reaction Ru(tmm)(CO)3* → Ru(CH2C(CH)CH2)(CO)3* + H* on Ru(10-15) precovered with 2.4 tmm per nm², 1.69 nm² cell, tmm: trimethylenemethane by harmonic transition-state theory on r2SCAN+rVV10//rev-vdW-DF2 (remark: the same calculation in rev-vdW-DF2 missed its lab check on clean surfaces' barriers; the barrier may be far too high, as the path may not begin at the reactant's lowest pose; may be too fast, as any rise to the separated fragments isn't counted) -> log10 of the reactive sticking probability at 300 °C, assuming no blocking by the layer 0.0
the reaction Rh(CH2CHCH2)(CO)2* → Rh(CO)2* + CH2CHCH2* on Si-terminated MnP-type RhSi(011) (axes b < a < c) precovered with 7.6 Cl per nm², 1.58 nm² cell by harmonic transition-state theory on rev-vdW-DF2 (remark: this method missed its lab check on clean surfaces' barriers; the barrier may be too high, as the path starts above the reactants' lowest state; the layer rearranges into a higher form than its reference, and a lower one may exist; may be too fast, as any rise to the separated fragments isn't counted) -> log10 of the reactive sticking probability at 300 °C, assuming no blocking by the layer -2.3